Simulation summary

HfSeI (P42/mmc) was studied in r2SCAN, where its bulk modulus equals 43 GPa.